DFT results

Compound & Case & Method & H-Br distance (bond that the reaction forms) [Å] & H-Br Mayer bond order (bond that the reaction forms) \\
\hline
gas-phase product complex W(N(CH3)2)Br4·HBr from the protonolysis WBr5 + HN(CH3)2 & total electron spin 1/2 & ωB97X-D3(BJ) & 1.43 & 0.93 \\